DFT results

crystal & system & theory & remark & result \\
\hline
C bulk diffusion in Ta (bcc) & - & GGA-PBEsol & the same calculation in r2SCAN missed its lab check & ΔE$_{m}$, C interstitial 1.61 eV \\
C diffusion along the coincidence interface of Mo(110) with TiN(001) & periodic interface cell with 12:10 surface cells, 26.2° between the lattices, TiN strain -1.9% × -4.1% & RPBE & the same calculation in r2SCAN missed its lab check; an idealized interface & C_i migration barrier, [$\bar{1}$11] direction 2.10 eV; C_i migration barrier, [1$\bar{1}$2] direction 2.10 eV \\